Calculated properties

r2SCAN+rVV10//rev-vdW-DF2 gives atomic O adsorbed on Ru(0001) precovered with 1.3 dmpd per nm² (1.59 nm² cell, dmpd: 2,4-dimethylpentadienyl) (remark: the same calculation in rev-vdW-DF2 missed its lab check on clean surfaces; the clean surface's cell may differ in width) a coverage-induced change in adsorption energy from the clean surface (positive if weaker) of 0.05 eV. r2SCAN+rVV10//rev-vdW-DF2 predicts that MoO2Br2 on B-precovered Mo(110) (23.2 B/nm²) (simulation cell of 1.12 nm² in the surface plane) (remark: the same calculation in rev-vdW-DF2 missed its lab check on clean surfaces; it may split as it lands; it binds differently on the clean surface) has a coverage-induced change in adsorption energy from the clean surface (positive if weaker) of 5.47 eV.